Compound  Symmetry  Case  lab value  Theory  Remark  Result
Cd8Se7Te  P1, No. 1  -  -  DFT (PBE)  -  calculated max. energy gap near E_F 0.287 eV; calculated energy gap between occupied and unoccupied states 0.287 eV
In2TeSe  Cm, No. 8  -  -  PET-OMat-S+D3(BJ) (machine-learned potential)  -  E_form -0.4 eV/atom
Y3In2N5 (11-20)  R-3m, No. 166  film thickness 6.9 Å  -  HSE06 hybrid DFT  -  CBM depth below vacuum 2.7 eV
Nb2CuAl  Pmmm, No. 47  Zn_Cu, +1% equibiaxial strain parallel to (001), a {100} plane of the underlying tetragonal lattice, Zn doping level 25%  -  DFT (PBEsol)  -  cell parameter a 2.851 Å; lattice parameter b 4.031 Å; c 5.477 Å; average nearest-neighbor distance at the 12-coordinate dopant site 2.819 Å; volume change per atom 0.969 %
MgCdZn2Te4 (010)  Cm, No. 8  film thickness 6.7 Å  -  DFT (PBE)  -  VBM depth below vacuum 5.4 eV
KCoMnAs2 (100)  I-4m2, No. 119  film thickness 7.6 Å  -  DFT-LDA  -  net spin moment 0.6 Bohr magnetons per atom
TiSSe  P63mc  sheet, 3 layers  -  optB88-vdW  doubtful  vacuum work function 5.6 eV
aluminum nitride (110)  F-43m, No. 216  film thickness 6.2 Å  AlN (wurtzite, P63mc): electron affinity 1.9 eV (298 K)  PBE+D3  -  CBM depth below vacuum 3.2 eV